Calculated properties

1. Nb6VMo in I4/mmm: r2SCAN meta-GGA density of states at the Fermi energy 1.11 per eV per atom
2. Zr6CrSn2 in P-62m: r2SCAN meta-GGA density of states at the Fermi energy 0.70 per eV per atom
3. Tb2BiO2 in I4/mmm: r2SCAN meta-GGA density of states at the Fermi energy 0.12 per eV per atom
4. Pa2CoC2 in I4/mmm: r2SCAN meta-GGA density of states at the Fermi energy 0.51 per eV per atom
5. HfPd5Al in P4/mmm: r2SCAN meta-GGA density of states at the Fermi energy 0.17 per eV per atom
6. Sr2Ir2InSn3 in Cm: r2SCAN meta-GGA density of states at the Fermi energy 0.44 per eV per atom
7. YCo2GeSi in I4mm: r2SCAN meta-GGA density of states at the Fermi energy 0.44 per eV per atom
8. UCoGe in Pnma: r2SCAN meta-GGA density of states at the Fermi energy 0.48 per eV per atom